Calculated properties

Task: estimate the HISS result for an O vacancy with 2 N in place of 2 O beside it near the interface of amorphous SiO2 on β-Ga2O3(-201) (1.0 Å into the β-Ga2O3 from interface 1) (remark: one site in one model; the defect moves or rebonds away from this site; includes a wider rearrangement of the stack; the same calculation in HSE06 missed its lab check).
Answer: Fermi-level position of the +1/0 charge-state crossover above the β-Ga₂O₃ VBM 3.10 eV